## monoclinic In3CdGeN5 (P2_1, No. 4)
r²SCAN results
modulus of elasticity: 162 GPa